Computed values

Formula, Symmetry, experiment, Functional, Bulk modulus [GPa]
BaZnF4, Cmc21, -, "r2SCAN+D4, Reuss's bound, as under hydrostatic pressure", 58
skutterudite CoAs₃, -, bulk modulus = 101 GPa (skutterudite), r2SCANh, 127